First-principles data

We ran r2SCAN meta-GGA on trigonal SrYPt2P2 [P-3m1, No. 164] and found that its volume is 20.5 Å³ per atom.

We ran r2SCAN meta-GGA on monoclinic Mg3MnSe4 [P2/c, No. 13] and found that its electron density of states mass is 0.67 m_e, its effective density of conduction states at 300 K is 1.4e+19 per cm³, its distance to the next conduction band of its spin is 0.00 eV, its hole mass is 0.85 m_e, its hole density of states mass is 1.0 m_e and its effective density of valence states at 300 K is 2.6e+19 per cm³.

We ran r2SCAN meta-GGA on MgAu2Ga [P63/mmc] and found that its resistivity times mean free path along worst axis is 27.4 ×10⁻¹⁶ Ω m².

We ran r2SCAN meta-GGA on Y5Ni3 [P63/mcm] and found that its field gradient Vzz (Ni) is 2.70 ×10²¹ V/m², its field gradient's asymmetry (Ni) is 0.53, its quadrupole coupling size (Ni) is 10.6 MHz and its highest NQR line (Ni) is 5.52 MHz.